Calculations on CCC adsorbed on O-precovered Ru(10-15) with 14.8 O atoms per nm² (A = 1.35 nm²) with rev-vdW-DF2 (remark: the layer rearranges into a higher form than its reference, and a lower one may exist; the search may have missed a lower arrangement of the layer) yield a shortest bond from adsorbate C to surface Ru of 1.96 Å and a longest C-C bond length within the adsorbate of 1.36 Å.
With vdW-DF2, we obtain for hexafluoroacetylacetone (enol) adsorbed on bare RuAl(110) (coverage 1.00 per nm², intact) a shortest bond from adsorbate C to surface Ru of 2.18 Å.